Computed values

[r²SCAN+rVV10] wurtzite CoO(0001) with 5.7 bridging OH per nm² (a model of native cobalt oxide), reaction Ru(tmm)(CO)3 → Ru(tmm)(CO)2* + CO (Ru(tmm)(CO)3 = tricarbonyl(trimethylenemethane)ruthenium) at a full inhibitor layer of aniline (bound by aniline + OH* → C6H6N* + H2O; 3.6 per nm²), less one molecule per cell,, surface cell area 1.40 nm² (remark: not checked against measurements; from a constrained structure, not a true saddle): apparent barrier (transition state vs. separated reactants) = 0.74 eV, Ea from the adsorbed state = 1.43 eV, shift of the transition-state energy by the inhibitor, inhibited less uninhibited surface, each at its best site = 0.05 eV
[ωB97M-V//r²SCAN+rVV10] a-SiO₂ (4.1 OH/nm²), reaction [C8H17O3P]H* + Ru(EtCp)2 → [C8H17O3P]Ru(EtCp)* + EtCpH (Ru(EtCp)2 = bis(ethylcyclopentadienyl)ruthenium) at a full inhibitor layer of octylphosphonic acid (bound by OctPO3H2 + OH* → PC8H18O3* + H2O; 4.1 per nm²), surface cell area 1.45 nm² (remark: not checked against measurements; from a constrained structure, not a true saddle; one patch of a glass that a learned potential made; the slab has a lower form): apparent barrier (transition state vs. separated reactants) = 5.25 eV, Ea from the adsorbed state = 5.97 eV
[rev-vdW-DF2//r²SCAN+rVV10] bare Cu(111), reaction Ru(dmpd)2 → Ru(dmpd)* + dmpd* (Ru(dmpd)2 = bis(2,4-dimethylpentadienyl)ruthenium) at a full inhibitor layer of butanethiol (bound by BuSH → C4H9S* + ½ H2; 6.1 per nm²), 1.48 nm² cell (remark: not checked against measurements; a surface atom is drawn up, over an unknown barrier; from a constrained structure, not a true saddle): apparent barrier (transition state vs. separated reactants) = 3.87 eV, Ea from the adsorbed state = 4.25 eV, shift of the transition-state energy by the inhibitor, inhibited less uninhibited surface, each at its best site = 2.97 eV
[rev-vdW-DF2//r²SCAN+rVV10] amorphous HfO2 with 6.7 OH per nm², reaction Hf(NMe2)4 → HfC8H24N4(H)* (in which the surface's O-H bond parts, with what it took from the surface in brackets; Hf(NMe2)4 = tetrakis(dimethylamido)hafnium) at a full inhibitor layer of (dimethylamino)dimethyl(3,3,3-trifluoropropyl)silane (bound by SiMe2(C2H4CF3)(NMe2) + H* → SiC5H10F3* + C2H7N; 1.7 per nm²), 1.19 nm² cell (remark: not checked against measurements; one patch of a glass that a learned potential made): apparent barrier (transition state vs. separated reactants) = 0.03 eV, Ea from the adsorbed state = 0.69 eV